Na₂LiRhCl₆ [R3, No. 146], uniaxial [0001] strain of +1.6% by DFT-r2SCAN (remark: without LO-TO splitting) → top optical phonon 323 cm⁻¹